First-principles data

When a defect pair of a Ga substitutional and a Si substitutional in diamond-cubic Ge [Fd-3m, no. 227] (at the experimental lattice parameters, charge state -1, C_3v symmetry) is calculated with RPBE, the d(Si–Ga) at the defect (64-atom host supercell, 1 k-point) is 2.379 Å.